Simulation summary

We ran HSE06 on the bronze-phase titanium dioxide (100) surface (11.6 Å thick) (remark: doubtful: the cell's symmetry or starting geometry may have kept it from a lower structure) and found that its calculated minimum direct band gap is 3.479 eV. In experiments on bulk TiO2 (anatase, I41/amd), the smallest direct gap is 3.5 eV.
We ran r2SCAN+D3(BJ) on the orthorhombic Cd3MgO4 (010) surface (space group Amm2) (13.0 Å thick) and found that its calculated minimum direct band gap is 0.771 eV.
We ran HSE06@PBE on hexagonal LiMgP (space group P-62m) and found that its calculated minimum direct band gap is 1.292 eV.
When the (11-20) surface of rhombohedral alumina (Al2O3) (space group R-3) (7.2 Å thick) is calculated with PBE0@PBE, the calculated minimum direct band gap is 6.108 eV. As measured, bulk Al2O3 (α (corundum), R-3c) has a band gap of 9.0 eV (approximate value).